Calculated properties

With HSE06, we obtain for As incorporated on the Al sublattice (As$_{Al}$) in corundum (Al$_2$O$_3$) (charge state -2, As relaxed off-center) an on-site force constant of As (softest direction) of 16.1 eV/Å², an on-site force constant of As (intermediate direction) of 21.1 eV/Å² and an on-site force constant of As (stiffest direction) of 21.1 eV/Å². With r2SCAN, we obtain for As incorporated on the Zr sublattice (As$_{Zr}$) in m-ZrO$_2$ (net charge -1 e) an on-site force constant of As (softest direction) of 17.5 eV/Å², an on-site force constant of As (intermediate direction) of 20.7 eV/Å² and an on-site force constant of As (stiffest direction) of 24.2 eV/Å². Calculations on As incorporated on the Al sublattice (As$_{Al}$) in AlN (net charge +2 e) with PBEsol yield an on-site force constant of As (softest direction) of 32.0 eV/Å², an on-site force constant of As (intermediate direction) of 34.3 eV/Å² and an on-site force constant of As (stiffest direction) of 34.3 eV/Å². Calculations on As incorporated on the B sublattice (As$_{B}$) in zinc-blende BP (defect charge +1, spin magnetic moment 1 μ$_B$) with r2SCAN yield an on-site force constant of As (softest direction) of 19.7 eV/Å², an on-site force constant of As (intermediate direction) of 19.7 eV/Å² and an on-site force constant of As (stiffest direction) of 20.2 eV/Å². With PBEsol, we obtain for As on C's site in 4H-SiC (space group P63mc) (4H polytype, hexagonal (h) C site, charge +1) an on-site force constant of As (softest direction) of 24.6 eV/Å², an on-site force constant of As (intermediate direction) of 25.1 eV/Å² and an on-site force constant of As (stiffest direction) of 25.1 eV/Å². Calculations on GaAs with r2SCAN yield an on-site force constant of As (in any direction) of 11.4 eV/Å². With r2SCAN, we obtain for As incorporated on the Ga sublattice (As$_{Ga}$) in GaN (electrically neutral) an on-site force constant of As (softest direction) of 15.8 eV/Å², an on-site force constant of As (intermediate direction) of 15.8 eV/Å² and an on-site force constant of As (stiffest direction) of 20.2 eV/Å².